Simulation summary

Experiment gives InS (β, orthorhombic) a smallest direct gap of 2.58 eV. PBE+D3(BJ) predicts that InS [P63/mmc] has a computed smallest direct gap of 0.760 eV. When bulk CuInS2 (chalcopyrite, I-42d) is measured, the band gap is 1.5 eV (298 K). SCAN predicts that the (11-20) surface of CuInS2 [P3m1] (5.9 Å film) has a computed smallest direct gap of 0.627 eV. SCAN predicts that ordered Si0.5Ge0.5 [Ama2] has a computed smallest direct gap of 0.641 eV. PBE predicts that GeHfO4 [Cmmm] has a computed smallest direct gap of 1.551 eV.